DFT results

Compound & Space group & System & Functional & CBM depth below vacuum [eV] \\
\hline
Pb$_{4}$SnSe$_{4}$Te(010) & Cm, #8 & 4.3 Å film & HSE12s & 3.22 \\